Formula & Symmetry & System & Functional & Remark & Magnetic moment [μ_B/atom] \\
\hline
Fe$_{5}$Pt$_{2}$PdNi$_{2}$(110) surface & No. 47 & 8.5 Å film & PBEsol & - & 1.69 \\
PbFe2HfO6 & Pmn21 & (010) surface, 11.1 Å film & r2SCAN+rVV10 & not the ground state & 1.00 \\
MgMn$_{2}$F$_{6}$(0001) surface & No. 148 & 5.1 Å film & PBEsol & - & 1.11 \\
B1 plutonium monoantimonide(001) surface & - & 15.4 Å film & r2SCAN & - & 2.51 \\